Simulation summary

compound  space group  system  functional  remark  result
bare Co(0001) slab  -  F atom (in CF; bonded to C) of reacted CF2 (split into CF (on Co) and F (on Co)), θ = 1.19 nm⁻²  RPBE ΔSCF on r2SCAN+rVV10 geometries  not checked against measurements; other products may be lower  F 1s BE shift (after adding the work function of the surface without adsorbates, reference: F attached to C in CF$_{2}$ vapor) -4.62 eV
amorphous gallium-zinc oxide (2:1 Ga:Zn)  -  O atom (bonded to 2 Ga and 1 Zn at 1.82 to 1.98 Å), quenched sample no. 4, free of defects  HSE06 on r2SCAN geometries  such values missed their lab check; a learned potential made the glass  oxygen-17 quadrupolar coupling C_Q 6.30 MHz
AlN  -  zirconium–vacancy defect pair (ZrAl–VN), charge -1, spin 1/2, about Cs symmetry, nucleus: Zr with 4 N at 2.12 to 2.86 Å, part of the defect and with the most spin  r2SCAN on HSE06 geometries  hardly checked against measurements for such a metal; the orbital term is left out, and may be large; the isotropic part lacks core polarization; in a test radical the isotropic part was over 25% off the all-electron value  axial hyperfine parameter b of ⁹¹Zr (defined by A∥ = a + 2b) -29.1 MHz
a 3-atom Re cluster on Si(100)-(2×1), with one H on each dimer atom  -  lowest form found, including any reaction with the surface  r2SCAN+rVV10  this method missed its lab check; an atom lies within the surface; may include a change of the surface itself; it reacts with the surface, and a lower structure may well be missing  E$_{b}$ = [n E$_{adatom}$/slab − E$_{cluster}$/slab − (n − 1) E$_{slab}$]/n 0.57 eV
HfO$_{2}$/SiO$_{2}$/Si$_{0.75}$Ge$_{0.25}$(001) (channel strained to Si)  -  Ge atom (bonded to 3 Si at 2.38 to 2.48 Å; 2.2 Å from the defect's centre; 3.2 Å into the Si0.75Ge0.25 from the Si0.75Ge0.25/SiO2 interface at the channel's upper face) at a Si vacancy (charge -1; spin moment 1 μB; 1.7 Å into the Si0.75Ge0.25 from the Si0.75Ge0.25/SiO2 interface at the channel's upper face) in a stack  PBEsol ΔSCF on HSE06 geometries  atoms' shifts narrowly missed their lab check; one small model of the interface; the alloy is an ordered stand-in; the mean of any spin-split line; atoms move off their sites  Ge 2p XPS chemical shift relative to the average binding energy inside defect-free Si$_{0.75}$Ge$_{0.25}$ -0.80 eV
cubic IrAl  Pm$\bar{3}$m  silver diffusing by the vacancy mechanism, Al-site substitutional–vacancy pair, vacancy also on the Al site  optB86b-vdW on r2SCAN geometries  not checked against measurements; activation energies built on it missed their lab check  E$_{m}$ (3D) 2.47 eV; peak energy of the highest impurity–vacancy exchange step, measured from the most strongly bound impurity–vacancy pair 2.47 eV
adsorbed Cl atom on Si-terminated tetragonal WSi$_{2}$(112) in the presence of preadsorbed F (16.9 atoms nm⁻²)  -  cell cross-section 1.24 nm^2  r2SCAN+rVV10//rev-vdW-DF2  the same calculation in rev-vdW-DF2 missed its lab check on clean surfaces; the surface itself rearranges; the layer rearranges into a higher form than its reference, and a lower one may exist; the layer has a lower arrangement that the search missed; may include a further rebuilding of the surface  E$_{ad}$ (negative = bound) -2.78 eV; shift in adsorption energy vs. the clean surface (positive if weaker) 1.15 eV
the reaction Ta(NH2)I5* → Ta(HI)(NH)I4* on N-terminated ε-TaN(10-11)  -  -  rev-vdW-DF2  this method puts whole depositions too far uphill  reaction energy relative to isolated adsorbed species, without coadsorbate interactions 0.94 eV
N vacancy in the near-interface region of SiO$_{2}$ on polar-face Al$_{0.25}$Ga$_{0.75}$N  -  5.9 Å into the Al0.25Ga0.75N from interface 2, the N face, (000-1), of Al0.25Ga0.75N against SiO2, total charge +1, reaction: the N vacancy + H2 → 2 H on its cations  r2SCAN  one path at one site in one model; the H2 is bound to the site; the start was held apart, and is no minimum; not checked against measurements  ΔE = E$_{final}$ − E$_{initial}$ -2.18 eV
gas-phase dissociative ionization e⁻ + PdH(hfac) → Pd(hfac)⁺ + H + 2 e⁻  -  hfac: hexafluoroacetylacetonato  B2GP-PLYP-D3(BJ)//ωB97X-D3(BJ)  not checked against measurements  thermochemical threshold at 0 K 10.94 eV
2H-MoS$_{2}$ (P63/mmc) substitutionally doped with niobium to 5.8×10²⁰ cm⁻³ (3.12% of the molybdenum sites)  -  periodically doped bulk layered solid, neutral dopants, cell held at the pristine r2SCAN+rVV10 size and shape, no spin-orbit interaction  r2SCAN on r2SCAN+rVV10 geometries  not checked against measurements  carrier group velocity at the Fermi surface divided by that of the pristine host band, corrected for the array's zone folding 0.98; spectral weight of the unfolded band at the Fermi surface 87 %; fraction of the band's weight on niobium at the Fermi surface 4.5 %; band weight on replaced host atom (undoped, at FS) 2.1 %
ZrO$_{2}$ (Pca2₁)  -  (101) film, biaxial strain ε = +2%, uniform switching, tetragonal pathway  PBEsol  the same calculation in r2SCAN+rVV10 missed its lab check; real films switch at far lower fields  intrinsic coercive field from the maximum slope of the switching path, forward 7.5 MV/cm; backward intrinsic coercive field (maximum-slope estimate from the switching path) 7.5 MV/cm